DFT results

the reaction Hf(NH2)Cl3* → Hf(HCl)(NH)Cl2* on Hf/N-terminated HfN(100)
functional: harmonic transition-state theory on r2SCAN+rVV10//rev-vdW-DF2
remark: the same calculation in rev-vdW-DF2 missed its lab check on barriers; the program warned about an electronic state
base-10 logarithm of the forward reaction rate constant in s⁻¹ at 200 °C: -18.1
base-10 logarithm of the forward reaction rate constant in s⁻¹ at 300 °C: -12.4
base-10 logarithm of the forward reaction rate constant in s⁻¹ at 400 °C: -8.3
log10(k_rev/s⁻¹) at 300 °C: 12.1

non-crystalline Al2O3 with 7.2 surface OH groups per square nanometer, inhibitor layer of trimethylamine (bound by NMe3 → NMe3*), simulation cell cross-section 1.11 nm²
functional: HSE06-D3(BJ)//r2SCAN+rVV10
remark: r2SCAN+rVV10 missed its lab check on layers' densities and losses; another form might fill its gaps; one patch of a glass that a learned potential made; the slab has a lower form; this layer may not form
areal density at saturation (limit: no sites left, or further molecules bound more than 0.5 eV less strongly than the first): 0.9 molecules per nm²

elementary step cyclo[CCHCHCHCHCH]* + O* -> cyclo[CCCHCHCHCH]* + OH* on the Ru(0001) surface
functional: rev-vdW-DF2
remark: this method missed its lab check
activation energy relative to the separately adsorbed reactants: 1.77 eV

bond scission of adsorbed CH3CH that gives CH2CH* and H* on molybdenum (110)
functional: optB88-vdW//rev-vdW-DF2
remark: the same calculation in rev-vdW-DF2 missed its lab check
forward barrier E_a,fwd, referenced to the adsorbed reactant: 0.24 eV